Computed values

compound	system	theory	remark	result
GaP (F-43m) with Mg on 3.12% of the Ga sites (7.7×10²⁰ cm⁻³)	periodic array of neutral dopants, at the undoped r2SCAN lattice, no spin-orbit coupling	HSE06 on r2SCAN geometries	not checked against measurements	VBM energy of the doped crystal relative to the pristine VBM, after alignment at the host cores 0.086 eV; remaining spectral weight at the top of the valence band 97 %; atom-projected weight of Mg at the valence band edge EV 0.5 %; ΔE_CBM (doped minus undoped, host cores aligned) 0.053 eV; remaining spectral weight at the bottom of the conduction band 98 %; atom-projected weight of Mg at the conduction band edge EC 0.3 %
InSb (F-43m) with Zn on 1.56% of the In sites (2.3×10²⁰ cm⁻³)	periodic array of neutral dopants, at the undoped r2SCAN+rVV10 lattice, no spin-orbit coupling	r²SCAN	not checked against measurements	VBM energy of the doped crystal relative to the pristine VBM, after alignment at the host cores 0.025 eV; remaining spectral weight at the top of the valence band 99 %; atom-projected weight of Zn at the valence band edge EV 0.5 %; ΔE_CBM (doped minus undoped, host cores aligned) 0.024 eV; remaining spectral weight at the bottom of the conduction band 100 %; atom-projected weight of Zn at the conduction band edge EC 0.5 %
ZnTe (F-43m) with 6.25% of the Te atoms replaced by As (1.1×10²¹ cm⁻³)	neutral dopants in a periodic supercell, lattice constants fixed at the undoped r2SCAN+rVV10 values, without SOC	LAK on r2SCAN geometries	not checked against measurements	VBM energy of the doped crystal relative to the pristine VBM, after alignment at the host cores 0.121 eV; remaining spectral weight at the top of the valence band 96 %; atom-projected weight of As at the valence band edge EV 6.8 %; ΔE_CBM (doped minus undoped, host cores aligned) 0.021 eV; remaining spectral weight at the bottom of the conduction band 99 %; atom-projected weight of As at the conduction band edge EC 3.3 %
SiGe (F-43m) with 6.25% of the Ge atoms replaced by Cd (1.5×10²¹ cm⁻³)	periodically doped ordered alloy, neutral impurities, r2SCAN cell parameters from before doping, excluding SOC	r²SCAN	not checked against measurements	VBM energy of the doped crystal relative to the pristine VBM, after alignment at the host cores 0.503 eV; remaining spectral weight at the top of the valence band 73 %; atom-projected weight of Cd at the valence band edge EV 12 %; ΔE_CBM (doped minus undoped, host cores aligned) 0.172 eV; remaining spectral weight at the bottom of the conduction band 95 %; atom-projected weight of Cd at the conduction band edge EC 2.7 %